{"formula": "a-HfO2 with a surface OH coverage of 6.7 per nm²", "case": "reaction HfCl4 → HfCl3* + Cl* at a full inhibitor layer of ethanethiol (bound by EtSH + OH* → C2H5S* + H2O; 3.3 per nm²), 1.19 nm² surface unit cell, gas-phase pressure of 10 Pa", "xc": "transition-state theory on optB88-vdW//r2SCAN+rVV10", "remark": "not checked against measurements; from a constrained structure, not a true saddle; one patch of a glass that a learned potential made; the product can fall back, so it assumes a further step that takes 1 s; the top may be a constrained point on the way into the layer; with estimated vibrations", "base-10 logarithm of the per-site net rate in s⁻¹ at 150 °C, assuming no competing reactions": -2.9, "base-10 logarithm of the per-site net rate in s⁻¹ at 250 °C, assuming no competing reactions": -3.3, "base-10 logarithm of the per-site net rate in s⁻¹ at 350 °C, assuming no competing reactions": -4.9}
{"formula": "dissociation of adsorbed MoOCl4 into adsorbed MoOCl3 and Cl on Mo(110)", "xc": "harmonic transition-state theory on r2SCAN+rVV10//rev-vdW-DF2", "remark": "the same calculation in rev-vdW-DF2 missed its lab check on barriers; the saddle has no imaginary mode on a rigid slab; it probably has a faster way to split; the saddle is mainly another motion than the bond's breaking", "log10(kf/s⁻¹) at 200 °C": 12.3, "log10(kf/s⁻¹) at 300 °C": 12.3, "log10(kf/s⁻¹) at 400 °C": 12.3, "log₁₀(k_−1/s⁻¹), reverse step, per site with θ = 1 for each reacting adsorbate, T = 300 °C": 3.0, "log10 of the reactive sticking coefficient at 300 °C": 0.0}
{"formula": "originally adsorbate-free amorphous InGaZnO4 following oxygen-to-fluorine exchange (6.0 O removed per nm², 2 F added per O removed)", "case": "A = 1.16 nm² per surface cell", "xc": "HSE06//r2SCAN+rVV10", "remark": "one patch of a glass that a learned potential made", "E_VBM − E_vac for the upper half of the slab [eV]": -8.62, "conduction band edge of the slab's upper half on the absolute (vacuum) scale [eV]": -5.22}
{"formula": "amorphous In-Ga-Zn-O (In:Ga:Zn = 1:3:2)", "case": "Zn atom (bonded to 3 O; to 5 O without the defect; 2.36 Å from the defect) at an O vacancy holding two H (charge +2; as one H on metal and a hydroxyl; the missing O was bonded to 1 Ga and 3 Zn; nearest metals Ga at 1.7 Å, Zn at 2.1 Å, Zn at 2.2 Å, Zn at 2.7 Å and Ga at 3.0 Å)", "xc": "HSE06 on r2SCAN geometries", "remark": "such values missed their lab check; a learned potential made the glass; includes a lasting rearrangement of the glass", "⁶⁷Zn NQCC (C_Q) [MHz]": 44.2}
{"formula": "Al0.67Sc0.33N (wurtzite), Hf content 12.5% of cation sites, compensating cation vacancies 4.17% of cation sites", "case": "σ = 0, single SQS configuration, Al24Sc16Hf6N48", "xc": "r2SCAN+rVV10", "effective coordination number of N": 3.7, "mean bond length at N sites [Å]": 1.980}
{"formula": "zinc-blende SiGe", "case": "Si-site Rh, an ordered alloy, charge +1, atom: Rh with 4 Ge at 2.39 Å, part of the defect", "xc": "r2SCAN ΔSCF", "remark": "such values missed their lab check, which had only other elements; the reference defect: metastable, as the same atoms form a lower defect; one k-point can split like atoms by about 0.3 eV; less sure, as charge may have moved towards the hole", "Rh 3d core-level binding energy shift relative to substitutional Rh on the Si site in charge state -1 [eV]": 0.92, "Rh 3d XPS shift due to final-state effects (referenced to rhodium substituting for silicon in the -1 charge state) [eV]": -0.14}
{"formula": "indium gallium oxide (amorphous, 2 In per 1 Ga)", "case": "In atom (neighbours O at 2.16, 2.20, 2.24, 2.24 and 2.27 Å; H at 1.90 Å; nearest metal In at 3.27 Å; 1.9 Å from the defect) at an O vacancy holding two H (charge +2; as one H on metal and a hydroxyl; the missing O was bonded to 4 In; nearest metals In at 2.1 Å, In at 2.2 Å, In at 2.3 Å, In at 2.6 Å and In at 3.6 Å)", "xc": "HSE06 on r2SCAN geometries", "remark": "such values missed their lab check, which had only other elements; a learned potential made the glass", "¹¹⁵In C_Q [MHz]": 81, "EFG asymmetry parameter η": 0.49}
{"formula": "unsupported 7-cation-layer (101) slab cleaved from ferroelectric o-ZrO2 (Pca21)", "case": "polar axis ∥ c, adsorbate-free", "xc": "r2SCAN+rVV10", "remark": "not checked against measurements; it may have no barrier to the lower form; only metastable", "interplanar spacing of cation planes 1 and 2, indexed from the surface the polarization points toward [Å]": 1.415, "interplanar spacing of cation planes 2 and 3, indexed from the surface the polarization points toward [Å]": 2.004, "interplanar spacing of cation planes 3 and 4, indexed from the surface the polarization points toward [Å]": 1.780, "interplanar spacing of cation planes 4 and 5, indexed from the surface the polarization points toward [Å]": 1.821, "interplanar spacing of cation planes 5 and 6, indexed from the surface the polarization points toward [Å]": 1.953, "interplanar spacing of cation planes 6 and 7, indexed from the surface the polarization points toward [Å]": 1.623}
{"formula": "GeF4 on the bare copper (111) surface", "case": "1.14 intact molecules per nm²", "xc": "rev-vdW-DF2", "remark": "at best metastable, as a reacted form is lower in r2SCAN+rVV10", "d_min(Ge_ads-Cu_surf) [Å]": 2.35}
{"formula": "4H-SiC", "case": "C-site Cu, at the 2a Wyckoff position with 4 Si nearest neighbours, average distance 1.89 Å", "xc": "DD-RSH-CAM", "remark": "less sure for a partly filled d or f shell; this method missed its lab check", "(+/0) level relative to the valence band maximum [eV]": 2.01, "(+/0) level's depth below the conduction band minimum [eV]": 1.33, "(0/-) level relative to the valence band maximum [eV]": 2.72, "(0/-) level's depth below the conduction band minimum [eV]": 0.62}
{"formula": "methylated amorphous SiO2 with 2.8 × 10¹⁴ Si-CH3/cm² and 1.4 × 10¹⁴ OH/cm² (SiOCH model)", "case": "reaction O-H* + CoCp(CO)2 → O-Co(CO)2* + CpH (CoCp(CO)2 = dicarbonyl(cyclopentadienyl)cobalt), slab cell with a surface area of 1.45 nm²", "xc": "optB88-vdW//r2SCAN+rVV10", "remark": "not checked against measurements; a structure isn't fully relaxed; one patch of a glass that a learned potential made; the slab may have a lower form", "reaction energy between isolated reactants and isolated products [eV]": 1.27, "desorption energy E_des of the gas-phase product [eV]": 0.83}
{"formula": "one Pt atom on suspended graphene with a H-saturated double vacancy, each of its 4 edge atoms bearing one H", "xc": "r2SCAN+rVV10", "remark": "not checked against measurements; the highest hop lies on one face, not in the crossing; a lower state that displaces an atom of the sheet isn't counted", "trans-sheet penetration energy barrier measured from the deepest adsorption or binding site [eV]": 1.38}
{"formula": "O(2×2)/Ru(0001) surface with hcp-site O at 1/4 ML coverage", "case": "surface Ru atom (bonded to H, O and 9 Ru; 1.1 Å below the adsorbate-free surface's top heavy atom; one of 3 alike) beside reacted HCl (split into Cl (on Ru) and H (on Ru)), 0.99 nm⁻² coverage", "xc": "RPBE ΔSCF on r2SCAN+rVV10 geometries", "remark": "other products may be lower", "EB(Ru 3d5/2) (EF = 0, calibrated to one experimental line) [eV]": 280.09, "ruthenium 3d5/2 core-electron binding energy shift (ΔCEBE) from the same level in the substrate [eV]": 0.10}
{"formula": "gaseous PF2", "case": "name: phosphorus difluoride", "xc": "binary-encounter-Bethe (BEB) theory on Hartree-Fock orbitals with an ωB97M-V threshold", "remark": "not checked against measurements", "electron-impact total ionization cross section (TICS) at 70 eV [Å²]": 4.54, "electron-impact total ionization cross section (TICS) at 100 eV [Å²]": 4.70, "electron-impact total ionization cross section (TICS) at 200 eV [Å²]": 4.10, "electron-impact total ionization cross section (TICS) at 500 eV [Å²]": 2.62, "electron-impact total ionization cross section (TICS) at 1000 eV [Å²]": 1.64}
{"formula": "an O vacancy near the interface of HfO2/SiO2 on Si(001)", "case": "0.3 Å into the Si from interface 1, the upper (001) face of Si against SiO2, total charge 0, reaction: among the atoms of Si-Si + HCl, a step that breaks Si-Si, Hf-Cl and O-H and forms Si-H, Si-Cl and Si-H", "xc": "RPBE", "remark": "one path at one site in one model; a more direct path may be much lower; an end point may not be fully relaxed; more than one step, with one saddle converged; not checked against measurements", "forward activation energy [eV]": 1.77}
{"formula": "Zn(C2H5)_ads + H_ads → Zn_ads + C2H6_ads on the (111) surface of nickel", "xc": "harmonic transition-state theory on optB88-vdW//rev-vdW-DF2", "remark": "the same calculation in rev-vdW-DF2 missed its lab check on barriers", "log10 of the forward rate constant in site⁻¹ s⁻¹ at 200 °C and unit coverages": -1.9, "log10 of the forward rate constant in site⁻¹ s⁻¹ at 300 °C and unit coverages": 0.7, "log10 of the forward rate constant in site⁻¹ s⁻¹ at 400 °C and unit coverages": 2.6, "log₁₀(k_−1/s⁻¹), reverse step, per site with θ = 1 for each reacting adsorbate, T = 300 °C": -0.5}
{"formula": "gas-phase dissociative ionization e⁻ + ZnMe(OAc) → ZnMe⁺ + OAc + 2 e⁻", "xc": "ωB97M-V//ωB97X-D3(BJ)", "remark": "not checked against measurements", "0 K thermochemical threshold energy [eV]": 11.87}
{"formula": "wurtzite-structure GaN with 8.33% of its cation sites occupied by Sc", "case": "(0001) film, εxx = εyy = +3%, single SQS cell (Ga44Sc4N48), single ferroelectric domain", "xc": "r2SCAN+rVV10", "electronic (clamped-ion) part of the piezoelectric coefficient e33 [C m⁻²]": -0.75, "e33^int [C m⁻²]": 2.27, "frozen-ion elastic constant C33 [GPa]": 393}
{"formula": "single gas-phase pair of neutral K and Mn atoms", "case": "lowest electronic state identified", "xc": "scalar-relativistic r2SCAN", "highest occupied molecular orbital energy at a separation of 0.2 Å [eV]": -6.31, "highest occupied molecular orbital energy at a separation of 0.25 Å [eV]": -6.30, "highest occupied molecular orbital energy at a separation of 0.3 Å [eV]": -4.89, "highest occupied molecular orbital energy at a separation of 0.35 Å [eV]": -4.25, "highest occupied molecular orbital energy at a separation of 0.4 Å [eV]": -4.18, "highest occupied molecular orbital energy at a separation of 0.45 Å [eV]": -4.21}
{"formula": "the gas-phase reaction BBr3 + HF → BFBr2 + HBr", "xc": "transition-state theory on r2SCAN-D4//PBE0-D3(BJ)", "remark": "not checked against measurements; the barrier from the reactants' complex may be much higher", "log10 of the rate per molecule in s⁻¹ at a co-reactant partial pressure of 100 Pa and 200 °C": -1.5, "log10 of the rate per molecule in s⁻¹ at a co-reactant partial pressure of 100 Pa and 300 °C": -0.7, "log10 of the rate per molecule in s⁻¹ at a co-reactant partial pressure of 100 Pa and 400 °C": -0.1}
{"formula": "Co(0001) (clean surface)", "case": "ordered monolayer of the thiol C8H18S (R-SH → RS* + ½ H2, R = octyl)", "xc": "r2SCAN+rVV10 on rev-vdW-DF2 geometries", "remark": "not checked against measurements; a small difference, which magnifies errors", "incremental reaction energy per added molecule (3.81 → 4.76 nm⁻², negative if exothermic) [eV]": -2.3, "incremental reaction energy per added molecule (4.76 → 5.44 nm⁻², negative if exothermic) [eV]": -2.7}
{"formula": "beta-Ga2O3", "sg": "C2/m", "case": "vacancy of Ga next to a vacancy of O, charge -1, on the Ga site with 4 O at 1.84 to 1.87 Å, the Ga site with 4 O at 1.84 to 1.87 Å, the O site with 3 Ga at 1.84 to 1.94 Å and the Ga site with 4 O at 1.84 to 1.87 Å, atom: Ga with 6 O at 1.88 to 2.19 Å, part of the defect", "xc": "PBEsol ΔSCF on r2SCAN geometries", "remark": "such values missed their lab check, which had only other elements", "Ga 2p core-level binding energy shift relative to the average over Ga sites in the perfect crystal [eV]": -0.92}
{"formula": "borophosphosilicate glass (Si28B6P4O75, B:P:Si = 3:2:14)", "case": "reaction Si-O + NH3 → Si-NH2 + H-O of one molecule with one Si-O bond, at one 1.66 Å bond picked for a low transition state, with the attacked Si bonded to 4 O, and the leaving O to 1 P and 1 Si at an angle of 123° to the bond, with the molecule beside it, before it reacts", "xc": "r2SCAN+rVV10", "remark": "the glass is a bond-switching model; other bonds change too", "net Bader charge of the silicon atom under attack [e]": 3.24, "Bader charge q(O) of the leaving atom [e]": -1.56, "partial charge (Bader) on the molecule's N [e]": -1.44, "q_Bader(transferred H) [e]": 0.48}
{"formula": "single gas-phase pair of neutral He and Zn atoms", "case": "zero of energy at infinitely separated atoms, lowest electronic state obtained", "xc": "scalar-relativistic LDA", "remark": "not checked against measurements", "pair potential V(r) at r = 0.6 Å [eV]": 78.67, "pair potential V(r) at r = 0.7 Å [eV]": 47.86, "pair potential V(r) at r = 0.8 Å [eV]": 29.50, "pair potential V(r) at r = 0.9 Å [eV]": 18.46, "pair potential V(r) at r = 1 Å [eV]": 11.81, "pair potential V(r) at r = 1.1 Å [eV]": 7.774}
{"formula": "amorphous In-Ga-Zn-O (In:Ga:Zn = 1:2:1)", "case": "O atom (bonded to 3 Ga; 2.95 Å from the defect) at an O vacancy (charge +2; the missing O was bonded to 2 Ga and 1 Zn; nearest metals Zn at 2.1 Å, Ga at 2.7 Å, Ga at 2.9 Å, Ga at 3.3 Å and Ga at 3.3 Å)", "xc": "DFT-r2SCAN", "remark": "not checked against measurements; a learned potential made the glass; includes a lasting rearrangement of the glass; without the cell's charged background, about 0.2 eV higher per unit of positive charge; with the core hole its sign may differ", "initial-state O 1s core-level shift (CLS) from the mean O binding energy in the defect-free film [eV]": 0.78, "initial-state O 1s core-level binding energy shift relative to the same atom in the defect-free structure [eV]": -0.05}
{"formula": "Si40C44H60 model of a-SiC:H at 42 at% H", "case": "reaction Si-H + H2O → Si-OH + H2 of one molecule with one Si-H bond, at one 1.49 Å bond selected for a low transition-state energy, attacked Si coordinated by H (1.49 Å) and three C (1.85, 1.93 and 1.97 Å), leaving H by 1 Si", "xc": "PBE0-D3(BJ) on r2SCAN+rVV10 geometries", "remark": "the same calculation in r2SCAN+rVV10 missed its lab check on reaction energies; the glass is a bond-switching model", "overall reaction energy from the separated molecule and glass to the reacted glass and gaseous by-product (negative if exothermic) [eV]": -0.81}
{"formula": "gas-phase dissociation Te(NMe2)(OH) → Te(NMe2) + OH", "xc": "ωB97M-V//ωB97X-D3(BJ)", "remark": "not checked against measurements", "BDE(0 K) [eV]": 2.71}
{"formula": "P substituting for Si at the (113) twin boundary in C54 TiSi2", "case": "one solute atom per 0.72 nm², with a the shortest axis and c the longest", "xc": "DFT-r2SCAN", "remark": "not checked against measurements; the fracture surfaces are metastable", "change in Griffith work of interfacial separation per solute atom (Rice-Wang, negative if embrittling), solute at the energetically preferred site on either fracture surface [eV]": -0.67, "W_sep(segregated) − W_sep(clean), solute at the lowest-energy site on either fracture surface [J/m²]": -0.15, "surface binding energy of the solute with respect to a substitutional site in bulk TiSi2, most stable site on either fracture surface, negative for binding [eV]": -0.87}
{"formula": "SiH3SiH2(ads) → SiH3(ads) + SiH2(ads) on NbSi2(10-12) with Si termination", "xc": "r2SCAN+rVV10//rev-vdW-DF2", "remark": "not checked against measurements", "reaction energy at infinite separation of the adsorbed species [eV]": -0.31}
{"formula": "reaction SiCl(CH3)3(g) + SiH4(g) → CH3Si(CH3)2SiH3(g) + HCl(g)", "xc": "r2SCAN-D4//ωB97X-D3(BJ)", "remark": "not checked against measurements", "activation enthalpy at 298 K relative to the separated reactants on the singlet surface [kJ mol⁻¹]": 227.3}
{"formula": "InF3 (01-12)", "case": "reaction In(NMe2)* + F* + HNMe2(g) → In(NMe2)2* + HF(g) at a top In atom (originally bonded to 6 F), A = 1.17 nm² per surface cell", "xc": "rev-vdW-DF2//r2SCAN+rVV10", "remark": "not checked against measurements", "reaction energy of ligand uptake [eV]": 0.77}
{"formula": "amorphous In-Ga-Zn-O (In:Ga:Zn = 2:1:1)", "case": "O atom (neighbours Zn at 2.00 Å (which has 4 O), Zn at 2.05 Å (4 O), In at 2.06 Å (5 O), Zn at 2.11 Å (4 O)), defect-free, melt-quenched sample 3, broadened by 1 eV, energy scale aligned to the experimental peak of ZnO", "xc": "r2SCAN with a full core hole", "remark": "not checked against measurements; a learned potential made the glass", "σ_peak of the O K-edge absorption (single peak) [Mb]": 1.22}